Calculated properties

formula, space group, case, functional, result
NbVO5, Pnma, "manganese substituting for vanadium (Mn_V), sublattice concentration 1/4", DFT (r2SCAN), unit cell dimension a 11.86 Å; lattice parameter b 5.551 Å; lattice constant c 6.962 Å; average distance from the impurity site to the 4 nearest atoms 1.675 Å; change in average atomic volume -0.772 %
Ti2SiGe3, C222, "aluminum substituting for silicon (Al_Si), sublattice concentration 1/6", DFT (r2SCAN), unit cell dimension a 4.980 Å; lattice parameter b 8.529 Å; lattice constant c 8.728 Å; average distance from the impurity site to the 10 nearest atoms 2.769 Å; change in average atomic volume 0.608 %